r²SCAN predicts that Ba2Mg2AlGa5 in C222 has a DOS within ~0.4 eV of EF of 0.331 states/eV per atom, a highest phonon frequency at q = 0 for the cell used in the calculation of 245.2 cm⁻¹ and a BaMgGa₃–BaMgAl₃ mixing energy (I4̄m2 endmembers as reference) of -23.61 meV/atom.

r²SCAN predicts that HfSn₄Se₉Te in P3m1 has a DOS within ~0.4 eV of EF of 0.084 states/eV per atom.

PBEsol predicts that Ta₂TiFe₃Co₃Si₃ in Imm2 has a DOS within ~0.4 eV of EF of 0.466 states/eV per atom, a spin polarization around the Fermi energy of 62.64 %, a Hill shear modulus of 83.98 GPa, an aggregate Young's modulus Y (VRH) of 226.3 GPa, a highest phonon frequency at q = 0 for the cell used in the calculation of 345.0 cm⁻¹ and a maximum spin magnetic moment on a single atom of 0.934 μB.

r2SCAN+rVV10 predicts that Ta2NbPtS8 in Pmm2 has a DOS within ~0.4 eV of EF of 0.518 states/eV per atom.

PBEsol gives CaYPd₆Au₄ in Immm a DOS within ~0.4 eV of EF of 0.524 states/eV per atom, a Hill shear modulus of 54.41 GPa, an aggregate Young's modulus Y (VRH) of 144.6 GPa, a highest phonon frequency at q = 0 for the cell used in the calculation of 268.6 cm⁻¹, a Hill-averaged Poisson ratio of 0.329 and a polycrystalline longitudinal sound velocity of 4.266 km/s.

PBEsol gives W₃MoSi₂C₆ in P3m1 a DOS within ~0.4 eV of EF of 0.482 states/eV per atom.

r²SCAN gives Ti₃NbW₂Al₂ in I4mm a DOS within ~0.4 eV of EF of 0.565 states/eV per atom, a highest phonon frequency at q = 0 for the cell used in the calculation of 344.8 cm⁻¹ and a Ti₂WAl–Nb₂WAl mixing energy (P4/mmm endmembers as reference) of -16.94 meV/atom.

r²SCAN gives Ga5AlN4As2 in P3m1 a DOS within ~0.4 eV of EF of 0.209 states/eV per atom.

r²SCAN gives Ca₃YAu₄Li₄ in Cm a DOS within ~0.4 eV of EF of 0.514 states/eV per atom, a highest phonon frequency at q = 0 for the cell used in the calculation of 383.3 cm⁻¹ and a CaAuLi–YAuLi mixing energy (Imm2 endmembers as reference) of -4.319 meV/atom.

r²SCAN predicts that Mo2SnPb3 in Fmm2 has a DOS within ~0.4 eV of EF of 0.522 states/eV per atom, a highest phonon frequency at q = 0 for the cell used in the calculation of 193.9 cm⁻¹ and a MoSn₂–MoPb₂ mixing energy (I4/mcm endmembers as reference) of 10.16 meV/atom.

HSE06 gives Cd₃HgTl₄Cl₄ in I4̄2m ((001) in-plane biaxial strain of +2.4%) (remark: doubtful) a DOS within ~0.4 eV of EF of 0.083 states/eV per atom.

MS0 gives YTiB₄ in Pmma (SL with (m, n) = (2, 2)) a DOS within ~0.4 eV of EF of 0.242 states/eV per atom.

r2SCAN-L predicts that WInO4 in P21/c has a DOS within ~0.4 eV of EF of 0.413 states/eV per atom.

PBEsol predicts that La3Y2Ta2O12 in Cm (remark: doubtful: a missing or small moment may come from starting with too little spin, or none) has a DOS within ~0.4 eV of EF of 0.096 states/eV per atom.

r²SCAN gives ordered CoSn₁.₅Si₀.₅ in Pn3̄m a DOS within ~0.4 eV of EF of 0.479 states/eV per atom.

r²SCAN gives Nb₆CN₅ in R32 a DOS within ~0.4 eV of EF of 0.321 states/eV per atom.